formula  symmetry  case  method  remark  result
HfWTi2Si4  Pm  -1% uniaxial strain along [010]  GGA-PBE  -  electronic density of states near the Fermi level (within about 0.2 eV) 0.518 states/eV per atom
Li8WO6  R-3  -3% biaxial strain in the (0001) plane  GGA-PBEsol  -  atomic volume 8.2 A^3/atom
Sn$_{2}$OF$_{2}$  C2/m  -0.75% [001] uniaxial strain  HSE06@PBE  -  calculated smallest direct gap 3.379 eV
ordered Hf$_{0.5}$Zr$_{0.5}$C  R-3m  (0001) in-plane biaxial strain of +2%  GGA-PBE  -  cell parameter a 3.375 Å; lattice constant c 32.08 Å; mass density 9.246 g/cm3; average distance from each atom to its closest neighbor 2.360 Å; shortest Zr–neighbor distance in the first coordination shell 2.370 Å; d$_{max}$ from Zr to its first coordination shell 2.374 Å
Mn$_{2}$ZnAl  P4/mmm  -  PW91  -  total magnetic moment per atom 1.25 Bohr magnetons per atom
rutile TiO$_{2}$  -  (001) in-plane biaxial strain of +2.25%  MACE-MPA-0 (machine-learned potential)  -  lowest Γ-point phonon frequency excluding acoustic modes (imaginary reported as negative) -131.0 1/cm
Sr$_{2}$TiNbO$_{6}$  P4/mmm  -  SevenNet-0 (machine-learned potential)  -  atomic volume 13.0 A^3/atom
ZrNb$_{3}$N$_{4}$  R-3m  at 4 GPa  GGA-PBEsol  doubtful  electronic density of states near the Fermi level (within about 0.2 eV) 0.448 states/eV per atom
MoSSe  P6$_{3}$mc  -0.8% [1-100] uniaxial strain  PET-OMat-S+D3(BJ) (machine-learned potential)  -  lowest Γ-point phonon frequency excluding acoustic modes (imaginary reported as negative) 26.99 1/cm
ordered Ge$_{0.75}$Si$_{0.25}$  R3m  -  GFN1-xTB (tight binding)  -  lowest Γ-point phonon frequency excluding acoustic modes (imaginary reported as negative) 57.34 1/cm
GaSc$_{5}$N$_{6}$  P-6m2  -  GGA-PBEsol  -  atomic volume 12.9 A^3/atom
ordered CsSn$_{0.5}$Ge$_{0.5}$Br$_{1.5}$Cl$_{1.5}$  Pmmm  +3% (001) biaxial strain, out-of-plane dimension fixed  GGA-PBEsol  -  average distance from each atom to its closest neighbor 2.965 Å; shortest Cl–neighbor distance in the first coordination shell 2.581 Å; d$_{max}$ from Cl to its first coordination shell 2.821 Å
SnS  P6$_{3}$mc  -  LDA  -  electronic density of states near the Fermi level (within about 0.2 eV) 0.114 states/eV per atom
Ca$_{5}$Ge$_{3}$H  I4/mcm  -  r²SCAN+D3(BJ)  -  atomic volume 23.5 A^3/atom
ordered W$_{0.8}$Mo$_{0.2}$  I4/mmm  -  GGA-PBE  -  electronic density of states near the Fermi level (within about 0.2 eV) 0.487 states/eV per atom; Drude plasma energy ħω_p averaged over directions 7.365 eV; ω$_{p}$ (basal plane) 7.433 eV; c-axis Drude plasma frequency 7.228 eV; (ρλ)_avg over directions 8.181 10⁻¹⁶ Ω m²; in-plane ρ$_{0}$ × λ (⊥ c) 8.025 10⁻¹⁶ Ω m²
YScInN3  I4mm  -  SCAN  doubtful  electron band mass 0.34 m_0